Zn2Ga2Sn (No. 164) / PBEsol (remark: without LO-TO splitting) / highest phonon wavenumber at q = 0 (without LO–TO splitting) 167 cm^-1
Hf6TeSe3 (No. 38), +1.5% biaxial strain in the (001) plane / r2SCAN+D3(BJ) / distance from tellurium to the furthest atom in its first coordination sphere 3.076 angstrom / (001) out-of-plane strain -1.339 %
Na2HOCl (P4mm) / HSE06+D3(BJ) / electron band mass 0.44 m_e
SrPt3Si2 (No. 191) / WC (remark: doubtful) / average DOS within approximately ±0.2 eV of the Fermi level 0.519 states/eV per atom